Calculated properties

* ordered Hf0.5Zr0.5C in R-3m, at 10 GPa: DFT-PBE volume change -3.922 %
* ScAlO3 in I4/mcm, at 6 GPa: DFT-PBEsol volume change -2.716 %
* ordered Ge0.25Si0.75C in R3m, at 15 GPa: DFT-PBEsol volume change -7.438 %
* FeAlO3 in R32, at 2 GPa: DFT-PBEsol volume change -0.934 %
* W2Sn2S3Se5 in P3m1, at 2 GPa: PBE+D3(BJ) volume change -3.885 %
* NbMoSe2Te2 in P-6m2, at 3 GPa: PBE+D3(BJ) volume change -5.544 %
* In2GaAl3N6 in P3m1, at 10 GPa: DFT-PBE volume change -5.440 %
* In2TeS in R-3m, at 1.5 GPa: DFT-PBEsol volume change -2.446 %
* ZnSbAsO in P4/nmm, at 3 GPa: DFT-r2SCAN volume change -3.396 %
* ordered In0.25Ga0.75Te0.375Se0.625 in P3m1, at 2 GPa: r2SCAN+D3(BJ) volume change -5.848 %
* VWN2 in R-3m, at 5 GPa: DFT-PBE (remark: doubtful) volume change -1.438 %
* Ba3ZrTi2O9 in P4mm, at 5 GPa: DFT-PBEsol volume change -2.847 %